Calculated properties

According to r2SCAN with HSE06 band edges, silver substituting for silicon in alpha-Si₃N₄ (at the 6c position, 4 × N at ⟨d⟩ = 1.74 Å, Δμ = 0 for every species exchanged, relative to its elemental phase) (remark: not converged with the cell's size; not checked against measurements) has a formation energy with Fermi level in mid gap of 8.27 eV and a most stable charge with Fermi level in mid gap of -2 e.
According to transition-state theory on rev-vdW-DF2//r2SCAN+rVV10, the reaction SiH4(g) + H* → SiH3* + H2(g) (exchange with a surface group; the molecule's H atom bonds to the surface group's H atom, and the rest of the molecule stays on the surface) at a surface P atom on H-covered 2×2 In₀.₅Ga₀.₅P(001) surface (one hydrogen atom per dimer, 1.28 nm² surface cell) (remark: not checked against measurements; one random arrangement of the alloy) has a log10 of the rate of crossing the barrier in s⁻¹ (from the gas at 1 Torr, per free site, 400 °C) of -7.9, a log10 of the rate of crossing the barrier in s⁻¹ (from the gas at 1 Torr, per free site, 550 °C) of -6.0, a log10 of the rate of crossing the barrier in s⁻¹ (from the gas at 1 Torr, per free site, 700 °C) of -4.6, a log10 of the rate constant of crossing the barrier in s⁻¹ (from the adsorbed state, 400 °C) of -0.8 and a log10 of the rate constant of crossing the barrier in s⁻¹ (from the adsorbed state, 550 °C) of 1.3.
At the rev-vdW-DF2//r2SCAN+rVV10 level, the etch reaction YF3(s) + pyridine(g) → YF3(py)(g) (py = pyridine) of bulk YF3 (Pnma) (remark: only r2SCAN+rVV10 has a lab check's verdict) shows an overall reaction energy per atom removed of 2.69 eV.
According to harmonic transition-state theory on rev-vdW-DF2, the TaN(101̄1) surface reaction Ta(NH)I* → Ta(NH)* + I* (ε phase, N-terminated slab) (remark: this method missed its lab check on barriers) has a log10 of the forward rate constant in s⁻¹ (200 °C) of 9.9, a log10 of the forward rate constant in s⁻¹ (300 °C) of 10.4, a log10 of the forward rate constant in s⁻¹ (400 °C) of 10.7 and a log10 of the backward rate constant in s⁻¹ (300 °C, per site at unit coverages) of 10.5.
At the DD-r2SCAN level, a defect pair of oxygen substituting for carbon and a silicon-site vacancy in 4H-SiC (P6₃mc) (hk configuration, C(h) and Si(k) sites, total magnetic moment 2 μ_B for q = 0 and 1 μ_B for q = -1) (remark: such values missed their lab check) shows a relaxation energy (charge 0, from the geometry of charge -1) of 0.35 eV, a Huang Rhys factor (charge 0, from the geometry of charge -1) of 4.8, an effective phonon energy (charge 0, along the 0/-1 configuration coordinate) of 63 meV, a relaxation energy (charge -1, from the geometry of charge 0) of 0.35 eV, a Huang Rhys factor (charge -1, from the geometry of charge 0) of 4.6 and an effective phonon energy (charge -1, along the 0/-1 configuration coordinate) of 68 meV.
According to RPBE//r2SCAN+rVV10, HfCl4 adsorbed on pristine Ru(0001) (slab cell with a surface area of 1.01 nm²) (remark: not checked against measurements) has a molecular adsorption energy (negative if bound) of -0.60 eV.
At the PBE0-D3(BJ)//ωB97X-D3(BJ) level, the gas-phase DEA channel Ge(SiCl₃)Cl₃ + e⁻ → GeCl₃⁻ + SiCl₃ (remark: not checked against measurements) shows a thermochemical threshold energy at 0 K of -0.91 eV.
At the PBE0-D3(BJ) on r2SCAN+rVV10 geometries level, one NH3 molecule in hydrogenated amorphous silicon carbide (SiC:H) with 42% H (modelled as Si40C44H60) (at one cell's bottleneck, in a ring of 9 Si and 9 C atoms, centred 1.17 Å from the nearest atom of the undisturbed glass, closest contact H to H 1.51 Å) (remark: not checked against measurements; the glass is a bond-switching model; a lower path may be missing) shows a barrier to permeation (highest point of the easiest path through the glass, relative to the free gas) of 1.59 eV and a barrier to diffusion (highest point of the easiest path through the glass, relative to the lowest site) of 1.85 eV.
According to LAK on r2SCAN geometries, an O vacancy (charge +1; the missing O was bonded to 1 In, 1 Ga and 2 Zn; nearest metals In at 1.9 Å, Zn at 2.3 Å, Zn at 2.4 Å, Ga at 2.7 Å and Zn at 3.6 Å) in InGaZnO₄ in a low-density amorphous state at 5.24 g/cm³ (remark: not checked against measurements; a learned potential made the glass; this form is never the stable one in HSE06) has a standard deviation of the whole ESR pattern from In, Ga and H hyperfine splittings of 586.4 mT, a standard deviation of the whole ESR pattern from In, Ga and H hyperfine splittings (without the nucleus that adds most) of 17.0 mT and a participation ratio of the spin (as a share of a cell of about 170 atoms) of 0.031.
At the binary-encounter-Bethe (BEB) theory on Hartree-Fock orbitals with an ωB97M-V threshold level, gaseous Fe(CO)(NO) (name: carbonyl(nitrosyl)iron) (remark: not checked against measurements; its ionization threshold is unsure; Hartree-Fock's electronic state may differ from DFT's; spin-contaminated) shows a total electron-impact ionization cross section at 50 eV of 7.17 Å², a total electron-impact ionization cross section at 70 eV of 8.06 Å², a total electron-impact ionization cross section at 100 eV of 8.36 Å², a total electron-impact ionization cross section at 200 eV of 7.40 Å², a total electron-impact ionization cross section at 500 eV of 4.81 Å² and a total electron-impact ionization cross section at 1000 eV of 3.06 Å².
At the CCSD(T)//ωB97X-D3(BJ) level, the dissociative attachment of a free electron to GaH₂Cl (gas phase, products GaH₂⁻ and Cl) (remark: not checked against measurements) shows a thermochemical threshold energy at 0 K of 3.37 eV.
According to PBEsol ΔSCF on r2SCAN geometries, a defect pair of nitrogen substituting for oxygen and silicon substituting for gallium in monoclinic Ga₂O₃ (charge 0, on the O site with 4 Ga at 1.87 to 2.07 Å and the Ga site with 4 O at 1.84 to 1.87 Å, atom: Si with 3 O at 1.67 Å and 1 N at 1.70 Å, part of the defect) (remark: such values missed their lab check; the frozen core may make Si's shifts 10 to 20% too large) has a core-level Si 2p binding-energy shift (relative to Si on Ga's site at charge +1) of -0.81 eV.